Within DFT (r2SCAN), D03 LaMg₃ (species: H2) is found to have an energy release (−ΔE) on reactive uptake of H₂ of 1.75 eV per molecule and a H₂ uptake by weight in the first reaction step of 0.62 %.